First-principles data

HSE gives K₃ScH₆ (potassium scandium hydride) (C2/m, monoclinic) an average nearest-neighbor distance for hydrogen atoms of 1.992 Å.